Calculated properties

* Ag2SnGeSi2P6 (#1): PET-OMAD-S (machine-learned potential) polycrystalline shear wave velocity 2.781 km s⁻¹, Debye temperature from elastic constants 337.8 K
* TiPt2Al4 (#166): DFT-PBEsol polycrystalline shear wave velocity 2.869 km s⁻¹, Debye temperature from elastic constants 382.1 K
* Sc6Co3AsP2 (#5): SevenNet-0 (machine-learned potential) polycrystalline shear wave velocity 2.341 km s⁻¹, Debye temperature from elastic constants 305.7 K
* Sc6AlGaO (F-43m): DFT (LDA) polycrystalline shear wave velocity 3.568 km s⁻¹, Debye temperature from elastic constants 453.4 K
* Ti2FeCoSb2 (#160): DFT-r2SCAN (remark: doubtful) polycrystalline shear wave velocity 3.135 km s⁻¹, Debye temperature from elastic constants 401.8 K
* Cu4ZnHgSn2Se6Te2 (#8): SevenNet-0 (machine-learned potential) polycrystalline shear wave velocity 1.408 km s⁻¹, Debye temperature from elastic constants 159.6 K
* Cd6Zn3HgSe2Te8 (#6): Stillinger-Weber (force field) polycrystalline shear wave velocity 1.874 km s⁻¹, Debye temperature from elastic constants 198.8 K
* Ag4Al3GaSe8 (P1): PET-OMAD-S (machine-learned potential) polycrystalline shear wave velocity 1.785 km s⁻¹, Debye temperature from elastic constants 207.2 K
* Fe2Pt2Ni3 (#139): DFT-PBEsol polycrystalline shear wave velocity 2.465 km s⁻¹, Debye temperature from elastic constants 358.4 K
* MgCd3Ir4Rh4Al4 (#215): PET-OMat-S (machine-learned potential) polycrystalline shear wave velocity 2.549 km s⁻¹, Debye temperature from elastic constants 344.1 K
* Ba5Se4Te (Immm): DFT-PBEsol polycrystalline shear wave velocity 2.046 km s⁻¹, Debye temperature from elastic constants 204.3 K
* Ta4Co3Ru5Al4 (P-43m): PET-OMat-S (machine-learned potential) polycrystalline shear wave velocity 2.938 km s⁻¹, Debye temperature from elastic constants 403.0 K
* AgAu3O6 (#1): SevenNet-l3i5 (machine-learned potential) polycrystalline shear wave velocity 1.828 km s⁻¹, Debye temperature from elastic constants 252.3 K
* Rh4MnNiSe12 (#2): MACE-MPA-0 (machine-learned potential) polycrystalline shear wave velocity 2.187 km s⁻¹, Debye temperature from elastic constants 270.4 K
* Cu4Cd2Si2Te3Se5 (#8): PET-MAD-S 1.6 (machine-learned potential) polycrystalline shear wave velocity 1.773 km s⁻¹, Debye temperature from elastic constants 203.2 K
* Al5NAs4 (#8): DFT-PBEsol polycrystalline shear wave velocity 3.399 km s⁻¹, Debye temperature from elastic constants 417.9 K